{"formula": "δ-SnAu", "case": "-0.5% uniaxial strain parallel to [0001]", "lab value": "unstrained SnAu (NiAs type, P63/mmc): a = 4.32 Å; unstrained SnAu (δ, P63/mmc): density 11700 kg/m³, or 11.7 g/cm³", "xc": "DFT-r2SCAN", "lattice constant a [Å]": 4.365, "lattice constant c [Å]": 5.553, "density [g/cm³]": 11.44, "mean distance to the nearest neighbour [Å]": 2.827, "shortest distance from Au to its first shell of neighbours [Å]": 2.777, "longest distance from Au to its first shell of neighbours [Å]": 2.877}